First-principles data

| Crystal | Case | Method | Density of states within about 0.2 eV of the Fermi level [states/eV per atom] |
|---|---|---|---|
| hexagonal nickel monotelluride | (10-10) surface plane, film 13.8 angstroms in thickness | LDA | 0.610 |